DFT results

1. HfPd2Pt (space group I4/mmm): r²SCAN reflection dip wavelength λ_dip 720 nm, dip reflectance 45 %